When the (11-20) surface of SrTa4O11 (space group P6322) (ending in 2 O over half a plane of O, 2 Ta, TaO2 and 2 O, from the bulk band edges) is calculated with r2SCAN, the EA is 4.04 eV.
When the (001) facet of monoclinic Fe2InO4 (space group P2/c) (a half layer of In termination above O, from the bulk band edges) is calculated with HSE06, the EA is 4.73 eV.
We ran r2SCAN on the (001) facet of orthorhombic CePdIn4 (space group Cmcm) (a half layer of In termination above In and CePdIn) and found that its surface energy is 1.00 J/m2.
We ran r2SCAN on a neutral Te vacancy in Ge(TeO3)2 (space group P21/c) (Te-rich) and found that its defect formation energy is 6.04 eV.
We ran r2SCAN on the (20-1) facet of monoclinic vanadium diphosphide (space group C2/m) (P termination above P and V) and found that its vertical relaxation of surface phosphorus (negative towards the centre of the slab) is -0.06 Å.
When interstitial Hg in HgZnSe2 (space group Pna21) is calculated with r²SCAN+rVV10 with HSE06 band edges (remark: further charges may be stable), the unpaired electron count at charge +2 is 0.00, the unpaired electron count at charge +1 is 1 and the unpaired electron count at charge 0 is 0.00.
When Ga on Ti's site in Al4TiO8 (space group C2/m) is calculated with r²SCAN with HSE06 band edges (remark: further charges may be stable), the emission bandwidth at 300 K for electron capture by a center of charge 0 is 0.76 eV.
When the (100) facet of monoclinic NdP5 (space group P21/m) (Nd termination above 3 P) is calculated with r2SCAN (remark: 4f levels left out), the theoretical surface electronic gap is 0.18 eV.
When the scandium-fluorine pair (Sc_Hf–F_i) in baddeleyite-type hafnium(IV) oxide is calculated with PBE0 (remark: the host may rearrange around Sc_Hf–F_i(-1); Sc_Hf–F_i can rearrange into a lower defect), the (-/2-) defect level above the top of the valence band is 2.00 eV.
We ran r2SCAN on the (010) facet of orthorhombic Cs2LiVO4 (space group Cmc21) (Cs termination above Cs and O) and found that its half the trace of the surface stress tensor (tensile positive) is 0.2 N/m.
When O vacancy in Li8TaNb7O24 (space group R3) (site 9b at 0.02 0.67 0.22) is calculated with HSE06 (remark: further charges may be stable), the zero-phonon line energy E_ZPL for capture of a hole by the defect with charge +1 is 3.99 eV, the relaxation energy E_rel (hole capture, initial charge +1) is 1.10 eV, the mean phonon energy of the q → q + 1 hole-capture transition with q = +1 is 73 meV, the S (Huang–Rhys, lower bound) for h⁺ capture at q = +1 is 15.0, the classical barrier for nonradiative hole capture in charge state +1 is 1.91 eV and the vertical emission energy for radiative hole capture by the +1 state is 2.89 eV.
When the (10-10) facet of hexagonal Tm6CoBi2 (space group P-62m) (Tm termination above Bi) is calculated with r²SCAN+rVV10 (remark: 4f moments left out), the local magnetic moment of the topmost Co atoms is 0.72 μ_B.
We ran r²SCAN+rVV10 with HSE06 band edges on tellurium-site fluorine (F_Te) in rhombohedral ordered ZnTe0.5Se0.5 (space group R3m) (in the growth that favours it most) and found that its defect formation energy with E_F halfway between the VBM and CBM is 1.30 eV.
We ran HSE06 on the arsenic-vacancy pair (As_Ge–V_Ge) in argutite (germanium(IV) oxide) (remark: As_Ge–v_Ge can rearrange into a lower defect; v_Ge can rearrange into a lower defect) and found that its binding energy of the complex (> 0 is attractive) for Fermi energy at mid-gap is 1.72 eV.
We ran r2SCAN on the (0001) facet of rhombohedral Hf4C3N (space group R-3m) (a half layer of N termination above Hf) and found that its half the trace of the surface stress tensor (tensile positive) is -2.4 N/m.
When hafnium-site niobium (Nb_Hf) in monoclinic Hf2TeS6 (space group C2/m) is calculated with r²SCAN+rVV10 with HSE06 band edges (remark: further charges may be stable), the (+/0) defect level above the top of the valence band is 1.05 eV, the (+/0) defect level below the bottom of the conduction band is 0.71 eV, the (0/-) defect level above the top of the valence band is 1.33 eV and the (0/-) defect level below the bottom of the conduction band is 0.43 eV.
We ran r2SCAN on a dilute Nb solute in orthorhombic La3Ni3Zn (space group Cmcm) (remark: it replaces Zn) and found that its enthalpy of solution at saturation is 1.18 eV and its solute relaxation volume is 6.9 Å³ per solute atom.
When the (0001) facet of hexagonal CaGa2As2 (space group P63/mmc) (Ga termination above As, from the bulk band edges) is calculated with HSE06, the EA is 3.63 eV.
When oxygen-site sulfur (S_O) in hexagonal platinic oxide (space group P63mc) (site 2b at 1/3 2/3 0.39, in equilibrium with the phases into which the crystal would decompose) is calculated with r²SCAN+rVV10 with HSE06 band edges, the defect formation energy with E_F halfway between the VBM and CBM is 3.42 eV.
We ran r²SCAN with HSE06 band edges on silicon-site aluminum (Al_Si) in tetragonal CuInSiS4 (space group I-4) (in the growth that favours it most) and found that its defect formation energy with E_F halfway between the VBM and CBM is 0.19 eV.
We ran r2SCAN on the (100) surface of Mg6SiO8 (space group Fm-3m) (ending in O over Mg4O2, from the bulk band edges) and found that its VBM depth below vacuum is 5.83 eV.
We ran r²SCAN with HSE06 band edges on selenium-site phosphorus (P_Se) in orthorhombic PtSnSe (space group Pca21) (in the growth that favours it most) and found that its energy of formation for net charge 0 with the electron chemical potential at the VBM is 1.19 eV and its energy of formation for net charge -1 with the electron chemical potential at the VBM is 1.20 eV.
When zinc-site aluminum (Al_Zn) in triclinic ZnIn2Te3Se (space group P1) (in the growth that favours it most) is calculated with r²SCAN+rVV10 with HSE06 band edges (remark: further charges may be stable), the defect formation energy with E_F halfway between the VBM and CBM is 0.46 eV.
We ran r²SCAN with HSE06 band edges on rubidium-site barium (Ba_Rb) in tetragonal Rb2Cu2TiS4 (space group P42/mcm) (remark: further charges may be stable) and found that its unpaired electron count at charge +1 is 0.00 and its unpaired electron count at charge 0 is 1.